Computed values

PET-OMat-S (machine-learned potential) run on Nb6Pt7 in R-3m finished: V/N = 17 Å3/atom
HSE06 hybrid DFT run on MgHg2Be2Te5 in I-4m2 finished: V/N = 29 Å3/atom
MACE-MPA-0 (machine-learned potential) run on Ta4Au in Fmmm finished: V/N = 18 Å3/atom
DFT-LDA run on tetragonal PtVHf2 in P4/mmm finished: V/N = 17 Å3/atom